First-principles data

MoOCl adsorbed on Mo/N-terminated β-Mo2N(001) | rev-vdW-DF2 (remark: this method missed its lab check on binding energies) | harmonic free energy of adsorption at 10 Pa (200 °C) -4.45 eV | harmonic free energy of adsorption at 10 Pa (300 °C) -4.15 eV | harmonic free energy of adsorption at 10 Pa (400 °C) -3.85 eV
low-density amorphous structure of InGaZnO₄ at 4.75 grams per cubic centimetre, O atom (bonded to 1 In, 1 Ga and 1 Zn at 1.86 to 2.21 Å), defect-free quenched configuration #8 | r2SCAN with semicore states (remark: such values missed their lab check; a learned potential made the glass) | quadrupole coupling C_Q of ¹⁷O 5.87 MHz
a-Si₃N₄ with an areal density of 4.3 per nm² for NH₂ and 4.3 per nm² for NH, reaction N-H* + HfCp(NMe2)3 → N-Hf(C5H5)(NMe2)2* + HNMe2 (HfCp(NMe2)3 = (cyclopentadienyl)tris(dimethylamido)hafnium) at a full inhibitor layer of acetylacetone (enol) (bound by Hacac + NH2* → C5H7O2* + NH3; 3.4 per nm²), less one molecule per cell,, 1.16 nm² supercell, gas pressure 10 Pa | transition-state theory on rev-vdW-DF2//r2SCAN+rVV10 (remark: not checked against measurements; from a constrained structure, not a true saddle; its edge-sharing tetrahedra may be unusually reactive; one patch of a glass that a learned potential made; the slab has a lower form; with estimated vibrations) | Arrhenius activation energy of the reaction from the adsorbed state (250 °C) 2.26 eV | log10 of the rate constant of the reaction from the adsorbed state in s⁻¹ (250 °C) -10.8 | log10 of the reaction probability per collision (250 °C) -23.5
reaction Al(N(CH3)2)2(Me-amd)* → Al(N(CH3)2)(Me-amd)* + N(CH3)2* on Al-terminated RuAl(100), Me-amd: N,N'-dimethylacetamidinate | rev-vdW-DF2 (remark: this method missed its lab check) | activation barrier from the adsorbed reactant 0.97 eV | energy of the transition state relative to the gas-phase reactant -1.91 eV